Computed values

Crystal & Case & Theory & Remark & Result \\
\hline
α-BeO & Ruᵢ defect & r²SCAN with HSE06 band edges & a lower state may be missing; less sure for a partly filled d or f shell; an unsure finite-size correction; the carriers may be the host's own; a charge may not be stable; the host's gap may be too narrow & (4+/3+) defect level above the top of the valence band 0.57 eV; (4+/3+) defect level below the bottom of the conduction band 8.99 eV \\
Ba-substituted perovskite SrTiO₃ (3 Ba on Sr sites per 4 formula units) & lowest arrangement found, (111) film clamped to the lattice of SrRuO3, space group Pm, pseudocubic axes a ≤ b ≤ c, single domain at 0 K and fixed strain & r²SCAN+rVV10 with PBEsol's Born charges and ε∞ & this method missed its lab check; functionals disagree over twofold along one direction; for one orientation of the dopants; the cell is polar, so this may be a frozen ferroelectric's response; omits the quantum motion that keeps real SrTiO3 non-polar & avg. static dielectric constant κ 86.9; static εr perpendicular to the film surface 63.5; static dielectric constant along a 89.8; b-axis static dielectric constant 85.5; total (ionic + electronic) dielectric constant in the c direction 85.5 \\
Ge(001) 2×1 surface without co-adsorbates & reaction BH2* → BH* + H* (decomposition of an adsorbed fragment; the group's H moves to a surface Ge atom that is two bonds from its site, and its B atom bonds to a surface Sn atom that is bonded to its site) at the two atoms of one dimer (Ge-BH2 and Sn-H), cell cross-section 2.56 nm² parallel to the surface & r²SCAN+rVV10 & the surface rearranged as it relaxed & new H-Ge bond length in the product 1.55 Å; new B-Sn bond length in the product 2.26 Å \\
gaseous AlMe2(NH2) & name: amidodimethylaluminium & binary-encounter-Bethe (BEB) theory on Hartree-Fock orbitals with an ωB97M-V threshold & not checked against measurements & maximum total electron-impact ionization cross section 11.9 Å²; electron kinetic energy at the ionisation cross-section peak (E_peak) 70 eV \\